compound	space group	case	theory	remark	result
Mo2Se3S	P3m1	at 600 K	r2SCAN+rVV10	-	median group speed of heat-carrying modes in the direction of best heat conduction 2.7 km/s; median lifetime of phonons carrying heat along the best-conducting direction 15 ps
Ag₂HgSnSe₃S	Cm	-	r2SCAN+rVV10	has imaginary modes	min. phonon freq. (imag. as negative) -11 cm-1
Ba₂HgS₃	Pnma	-	r2SCAN+rVV10	-	u_rms(S) along a at 298 K 0.105 angstrom; rms vibrational amplitude of S in the b direction at 298 K 0.104 angstrom; square root of the c-axis mean-square displacement (MSD) of S at 298 K 0.109 angstrom
WMo₂Te₆	P3m1	-	r2SCAN + spin-orbit coupling	The undoped crystal's own electrons and holes change the coefficient by 10 μV/K or more up to 10¹⁸ per cm³ at 600 K and up to 10¹⁹ at 900 K, and the second set's often at heavier doping and lower temperature too. Those values hang on the gap, and on giving electrons and holes the same relaxation time. r2SCAN usually makes a gap too narrow. HSE06 gives these bands a gap of 0.87 eV	number density of carriers of each sign without doping at 600 K 1.4e+17 cm⁻³; number density of carriers of each sign without doping at 900 K 2.6e+18 cm⁻³
K₂Mg(SeO₃)₂	R3̄m	at a temperature of 300 K	r²SCAN	-	κ_L ∥ a (within one 100 nm grain) 2.4 W/(m·K); lattice thermal conductivity along the b axis within a single 100 nm grain 2.4 W/(m·K); grain-interior phonon thermal conductivity parallel to c at 100 nm grain size 1.1 W/(m·K)
Bi₃SbTe₆	R3̄m	Bi 4f core-level photoemission, reference: bismuth, in space group 166	r²SCAN	-	binding energy with respect to the top of the valence band 157.62 eV; ΔBE 0.62 eV; initial-state contribution to the binding energy shift 0.53 eV; relaxation contribution to the binding energy shift 0.09 eV
Mg₂Si₂AsP₃	C2	at a temperature of 300 K	r²SCAN	-	percentage ratio of third-order to harmonic forces under classical thermal sampling 17; percent of heat-carrying phonon scattering due to four-phonon processes 6; wave-like tunneling share of κ_L in percent 1
CaCd₂P₂	P3̄m1	-	HSE06 + spin-orbit coupling	-	undoped electrical conductivity over relaxation time at 900 K 0.00028 ×10¹⁸ per Ω m s
K2Sc2SnS6	C2/m	at 600 K	r2SCAN+rVV10	-	lattice heat conductivity 1.4 W/(m·K); lattice thermal conductivity κ_l in the absence of isotopic disorder 1.4 W/(m·K); lattice contribution to the thermal conductivity with 100 nm grains 1.2 W/(m·K); thermal diffusivity α (lattice only) 0.85 mm²/s; constant-volume heat capacity 1.64 MJ/(m³ K); heat-capacity-weighted anharmonic linewidth (% of frequency) 4.9
CaAg₂TiS₄	I4̄2m	-	r²SCAN	without LO-TO splitting	ω_max(Γ) 411 cm-1
strontium ye'elimite (Sr₄Al₆O₁₂(SO₄))	I4̄3m	valence-band holes	r2SCAN + spin-orbit coupling	-	S at carrier concentration 1e+18 cm⁻³ and T = 900 K 723 μV/K; S at carrier concentration 1e+19 cm⁻³ and T = 900 K 525 μV/K; S at carrier concentration 1e+20 cm⁻³ and T = 900 K 328 μV/K; S at carrier concentration 1e+21 cm⁻³ and T = 900 K 142 μV/K
SbS	P3̄m1	valence-band holes	r2SCAN + spin-orbit coupling	The undoped crystal's own electrons and holes change the coefficient by 10 μV/K or more up to 10²⁰ per cm³ at 300 K, up to 10²⁰ at 600 K and up to 10²⁰ at 900 K, and the second set's often at heavier doping and lower temperature too. Those values, of which some even have their sign reversed, hang on the gap, and on giving electrons and holes the same relaxation time. r2SCAN usually makes a gap too narrow. HSE06 gives these bands a gap of 0.05 eV	S at carrier concentration 1e+18 cm⁻³ and T = 300 K -55 μV/K; S at carrier concentration 1e+19 cm⁻³ and T = 300 K -43 μV/K; S at carrier concentration 1e+20 cm⁻³ and T = 300 K 48 μV/K; S at carrier concentration 1e+21 cm⁻³ and T = 300 K 15 μV/K